DFT results

FeVSe3 (P21) was studied in r²SCAN+rVV10, where its average Fe Bader charge equals 0.94 e, its average V Bader charge equals 1.39 e and its average Se Bader charge equals -0.78 e.
A W-for-Y substitution in YAG (yttrium aluminium garnet) (Ia-3d) (growth conditions most conducive to defect formation) was studied in r²SCAN with HSE06 band edges, where its charge-state +3 formation energy (EF at the VB maximum) equals -6.20 eV, its charge-state +2 formation energy (EF at the VB maximum) equals -4.51 eV, its charge-state +1 formation energy (EF at the VB maximum) equals -1.45 eV, its charge-state 0 formation energy (EF at the VB maximum) equals 3.32 eV and its charge-state -1 formation energy (EF at the VB maximum) equals 9.28 eV.
The 193Ir Mössbauer parameters of hexagonal Y3IrPtAgIn3 (P-6) was studied in r²SCAN, where its Ir quadrupole splitting equals 6.42 mm/s, its Vzz at the Ir nucleus equals 41.6 ×10²¹ V/m² and its asymmetry parameter of the electric field gradient at Ir equals 0.00.
Within r²SCAN + spin-orbit coupling, tetragonal Ti5Fe4Ir (P4/mmm) is found to have a MAE per unit volume of 0.63 MJ/m³ and an E_MCA of 0.14 meV per magnetic atom.
tetragonal Mn2FeNi (I-4m2) was studied in r²SCAN + spin-orbit coupling, where its MAE per unit volume equals 1.60 MJ/m³, its E_MCA equals 0.16 meV per magnetic atom, its μ₀H_a equals 5.9 T, its magnetic hardness parameter √(K/(μ₀M_s²)) equals 2.10 and its theoretical maximum energy product equals 91 kJ/m³.
Ba2CuMo2F14 (C2/c) was studied in r²SCAN+U, where its energy above the ground-state hull equals 49 meV atom⁻¹.
Within r²SCAN+rVV10, ZnGaAlTeSe3 (P1) is found to have a square root of the per-axis mean-square displacement (MSD) of Zn at 298 K of 0.116 Å, a square root of the per-axis mean-square displacement (MSD) of Ga at 298 K of 0.105 Å, a square root of the per-axis mean-square displacement (MSD) of Al at 298 K of 0.101 Å, a square root of the per-axis mean-square displacement (MSD) of Te at 298 K of 0.100 Å and a square root of the per-axis mean-square displacement (MSD) of Se at 298 K of 0.102 Å.
A neutral Ga-site vacancy in delafossite copper(I) gallium oxide (R-3m) (under gallium-rich conditions) was studied in r²SCAN, where its unrelaxed defect formation energy equals 7.74 eV.